V7W6 (R-3m) was studied in r2SCAN, where its absorption cross section per particle volume (C<sub>abs</sub>/V) for a small sphere immersed in water, 400 to 700 nm equals 9.0 μm²/μm³ and its absorption cross section per particle volume (C<sub>abs</sub>/V) for a small sphere immersed in water, 700 to 1350 nm equals 3.6 μm²/μm³.

V<sub>6</sub>RhAl (Pm-3) was studied in r2SCAN, where its absorption cross section per particle volume (C<sub>abs</sub>/V) for a small sphere immersed in water, 400 to 700 nm equals 11 μm²/μm³ and its absorption cross section per particle volume (C<sub>abs</sub>/V) for a small sphere immersed in water, 700 to 1350 nm equals 2.7 μm²/μm³.

ScMg<sub>5</sub>Au<sub>6</sub> (Immm) was studied in r2SCAN, where its absorption cross section per particle volume (C<sub>abs</sub>/V) for a small sphere immersed in water, 400 to 700 nm equals 17 μm²/μm³ and its absorption cross section per particle volume (C<sub>abs</sub>/V) for a small sphere immersed in water, 700 to 1350 nm equals 2.2 μm²/μm³.

PdPtZn (Cmmm) was studied in r2SCAN, where its absorption cross section per particle volume (C<sub>abs</sub>/V) for a small sphere immersed in water, 400 to 700 nm equals 21 μm²/μm³ and its absorption cross section per particle volume (C<sub>abs</sub>/V) for a small sphere immersed in water, 700 to 1350 nm equals 5.1 μm²/μm³.

Within r2SCAN, TaGeSi (P3<sub>2</sub>12) is found to have an absorption cross section per particle volume (C<sub>abs</sub>/V) for a small sphere immersed in water, 400 to 700 nm of 6.8 μm²/μm³ and an absorption cross section per particle volume (C<sub>abs</sub>/V) for a small sphere immersed in water, 700 to 1350 nm of 3.7 μm²/μm³.

Within r2SCAN, La2Pd3CuP4 (P-4m2) is found to have an absorption cross section per particle volume (C<sub>abs</sub>/V) for a small sphere immersed in water, 400 to 700 nm of 15 μm²/μm³ and an absorption cross section per particle volume (C<sub>abs</sub>/V) for a small sphere immersed in water, 700 to 1350 nm of 8.9 μm²/μm³.

Within r2SCAN, BaMgAg2Zn2 (P-3m1) is found to have an absorption cross section per particle volume (C<sub>abs</sub>/V) for a small sphere immersed in water, 400 to 700 nm of 21 μm²/μm³ and an absorption cross section per particle volume (C<sub>abs</sub>/V) for a small sphere immersed in water, 700 to 1350 nm of 3.5 μm²/μm³.

Lu<sub>5</sub>Si<sub>3</sub>C (P6<sub>3</sub>/mcm) was studied in r2SCAN, where its absorption cross section per particle volume (C<sub>abs</sub>/V) for a small sphere immersed in water, 400 to 700 nm equals 15 μm²/μm³ and its absorption cross section per particle volume (C<sub>abs</sub>/V) for a small sphere immersed in water, 700 to 1350 nm equals 6.1 μm²/μm³.

BaAuSn2 (Cmcm) was studied in r2SCAN, where its absorption cross section per particle volume (C<sub>abs</sub>/V) for a small sphere immersed in water, 400 to 700 nm equals 17 μm²/μm³ and its absorption cross section per particle volume (C<sub>abs</sub>/V) for a small sphere immersed in water, 700 to 1350 nm equals 7.6 μm²/μm³.

Zr<sub>2</sub>Nb<sub>2</sub>Rh (I4/mmm) was studied in r2SCAN, where its absorption cross section per particle volume (C<sub>abs</sub>/V) for a small sphere immersed in water, 400 to 700 nm equals 13 μm²/μm³ and its absorption cross section per particle volume (C<sub>abs</sub>/V) for a small sphere immersed in water, 700 to 1350 nm equals 3.6 μm²/μm³.

SrCaZn<sub>2</sub>Ga<sub>2</sub> (P-3m1) was studied in r2SCAN, where its absorption cross section per particle volume (C<sub>abs</sub>/V) for a small sphere immersed in water, 400 to 700 nm equals 22 μm²/μm³ and its absorption cross section per particle volume (C<sub>abs</sub>/V) for a small sphere immersed in water, 700 to 1350 nm equals 4.7 μm²/μm³.

AgGeTe<sub>2</sub> (Pmn2<sub>1</sub>) was studied in r2SCAN+rVV10, where its absorption cross section per particle volume (C<sub>abs</sub>/V) for a small sphere immersed in water, 400 to 700 nm equals 14 μm²/μm³ and its absorption cross section per particle volume (C<sub>abs</sub>/V) for a small sphere immersed in water, 700 to 1350 nm equals 6.3 μm²/μm³.

Within r2SCAN, Li<sub>2</sub>Sc<sub>2</sub>PdPtAl<sub>2</sub> (P-4m2) is found to have an absorption cross section per particle volume (C<sub>abs</sub>/V) for a small sphere immersed in water, 400 to 700 nm of 12 μm²/μm³ and an absorption cross section per particle volume (C<sub>abs</sub>/V) for a small sphere immersed in water, 700 to 1350 nm of 10 μm²/μm³.

Within r2SCAN, SrPa4O10 (I4/mmm) is found to have an absorption cross section per particle volume (C<sub>abs</sub>/V) for a small sphere immersed in water, 400 to 700 nm of 1.2 μm²/μm³ and an absorption cross section per particle volume (C<sub>abs</sub>/V) for a small sphere immersed in water, 700 to 1350 nm of 12 μm²/μm³.

Within r2SCAN, Sc<sub>4</sub>IrCu<sub>2</sub>Al (R-3m) is found to have an absorption cross section per particle volume (C<sub>abs</sub>/V) for a small sphere immersed in water, 400 to 700 nm of 18 μm²/μm³ and an absorption cross section per particle volume (C<sub>abs</sub>/V) for a small sphere immersed in water, 700 to 1350 nm of 7.6 μm²/μm³.

Within r2SCAN, La2RuPt3Si4 (P-4m2) is found to have an absorption cross section per particle volume (C<sub>abs</sub>/V) for a small sphere immersed in water, 400 to 700 nm of 16 μm²/μm³ and an absorption cross section per particle volume (C<sub>abs</sub>/V) for a small sphere immersed in water, 700 to 1350 nm of 6.2 μm²/μm³.

Y<sub>6</sub>Ir<sub>2</sub>Sn (Immm) was studied in r2SCAN, where its absorption cross section per particle volume (C<sub>abs</sub>/V) for a small sphere immersed in water, 400 to 700 nm equals 17 μm²/μm³ and its absorption cross section per particle volume (C<sub>abs</sub>/V) for a small sphere immersed in water, 700 to 1350 nm equals 5.5 μm²/μm³.

La<sub>3</sub>PbC (Pm-3m) was studied in r2SCAN, where its absorption cross section per particle volume (C<sub>abs</sub>/V) for a small sphere immersed in water, 400 to 700 nm equals 14 μm²/μm³ and its absorption cross section per particle volume (C<sub>abs</sub>/V) for a small sphere immersed in water, 700 to 1350 nm equals 6.8 μm²/μm³.

Within r2SCAN, YPd4Sn12 (Im-3) is found to have an absorption cross section per particle volume (C<sub>abs</sub>/V) for a small sphere immersed in water, 400 to 700 nm of 12 μm²/μm³ and an absorption cross section per particle volume (C<sub>abs</sub>/V) for a small sphere immersed in water, 700 to 1350 nm of 3.3 μm²/μm³.

Ca2MgIr3Ga4 (P-4m2) was studied in r2SCAN, where its absorption cross section per particle volume (C<sub>abs</sub>/V) for a small sphere immersed in water, 400 to 700 nm equals 20 μm²/μm³ and its absorption cross section per particle volume (C<sub>abs</sub>/V) for a small sphere immersed in water, 700 to 1350 nm equals 4.6 μm²/μm³.

NiPtGa<sub>6</sub> (C2/m) was studied in r2SCAN, where its absorption cross section per particle volume (C<sub>abs</sub>/V) for a small sphere immersed in water, 400 to 700 nm equals 15 μm²/μm³ and its absorption cross section per particle volume (C<sub>abs</sub>/V) for a small sphere immersed in water, 700 to 1350 nm equals 3.4 μm²/μm³.

BaSrCu<sub>4</sub>Si<sub>2</sub> (P-6m2) was studied in r2SCAN, where its absorption cross section per particle volume (C<sub>abs</sub>/V) for a small sphere immersed in water, 400 to 700 nm equals 27 μm²/μm³ and its absorption cross section per particle volume (C<sub>abs</sub>/V) for a small sphere immersed in water, 700 to 1350 nm equals 6.0 μm²/μm³.

Ba<sub>2</sub>AgAuSb<sub>2</sub> (P-6m2) was studied in r2SCAN+rVV10, where its absorption cross section per particle volume (C<sub>abs</sub>/V) for a small sphere immersed in water, 400 to 700 nm equals 15 μm²/μm³ and its absorption cross section per particle volume (C<sub>abs</sub>/V) for a small sphere immersed in water, 700 to 1350 nm equals 1.4 μm²/μm³.

YNiZnSi<sub>2</sub> (I-4m2) was studied in r2SCAN, where its absorption cross section per particle volume (C<sub>abs</sub>/V) for a small sphere immersed in water, 400 to 700 nm equals 14 μm²/μm³ and its absorption cross section per particle volume (C<sub>abs</sub>/V) for a small sphere immersed in water, 700 to 1350 nm equals 5.2 μm²/μm³.